First-principles data

Q: What does HISS give for near-interface V_O for SiO2 on the polar c-plane faces of 4H-SiC (3.8 Å into the amorphous SiO2 from interface 2, the C face, (000-1), of 4H-SiC against SiO2, at a site bonded to 2 Si) (remark: one site in one model; shallow levels aren't counted)?
A: The favoured charge state with the Fermi energy at the 4H-SiC VBM is 2 e and the equilibrium charge state at EF = EC in 4H-SiC is 0.00 e.

Q: What does harmonic transition-state theory on RPBE//rev-vdW-DF2 give for the reaction Si2H6* + F* → SiH3SiH2* + HF* on Si-terminated Mo5Si3(110) (remark: an earlier saddle may be higher; a reactant or product has no intact minimum)?
A: The log10 of the reverse rate coefficient in s⁻¹ per surface site at 300 °C, for unit coverages of the reacting species is 5.0.